Simulation summary

ZnAlAsSe (space group Pmn2_1) by r2SCAN -> net magnetization 0.00 μB per atom
Zr3C2Sb (space group P63/mmc) by r2SCAN -> net magnetization 0.00 μB per atom
rock-salt strontium polonide by r2SCAN -> net magnetization 0.00 μB per atom
HfSnO4 (space group Cmmm) by r2SCAN -> net magnetization 0.00 μB per atom
Ba7Bi3O2 (space group I4/mmm) by r2SCAN -> net magnetization 0.00 μB per atom
AlGeTe3 (space group P-31m) by r2SCAN+rVV10 -> net magnetization 0.00 μB per atom
YRh6Si4 (space group P-6m2) by r2SCAN -> net magnetization 0.00 μB per atom
MnCoGa (space group P-3m1) by r2SCAN -> net magnetization 0.00 μB per atom
ordered Sn0.75Ge0.25 (space group P-4m2) by r2SCAN -> net magnetization 0.00 μB per atom
SrNi2As2 (space group I4/mmm) by r2SCAN+rVV10 -> net magnetization 0.00 μB per atom
Cu3FeS4 (space group I-42m) by r2SCAN -> net magnetization 0.38 μB per atom
Hf3CoSi3 (space group C2/m) by r2SCAN -> net magnetization 0.00 μB per atom
Mg3Se2S (space group Cmc2_1) by r2SCAN -> net magnetization 0.00 μB per atom
Y6CN2 (space group C2/m) by r2SCAN -> net magnetization 0.00 μB per atom
PrRu2Ge2 (space group I4/mmm) by r2SCAN (remark: 4f moments left out) -> net magnetization 0.00 μB per atom
Ta8Sn (space group I4/mmm) by r2SCAN -> net magnetization 0.00 μB per atom
CuScS2 (space group P3m1) by r2SCAN -> net magnetization 0.00 μB per atom
zircon-type scandium vanadate by r2SCAN -> net magnetization 0.00 μB per atom
Cu2BeGeSe4 (space group I-42m) by r2SCAN+rVV10 -> net magnetization 0.00 μB per atom
Hf4CN3 (space group R-3m) by r2SCAN -> net magnetization 0.00 μB per atom
Hf2CN (space group P4/mmm) by r2SCAN -> net magnetization 0.00 μB per atom
Mg3Ga2Se6 (space group R3) by r2SCAN -> net magnetization 0.00 μB per atom
CdBeS2 (space group I-42d) by r2SCAN -> net magnetization 0.00 μB per atom
TcCoAl (space group I4mm) by r2SCAN -> net magnetization 0.42 μB per atom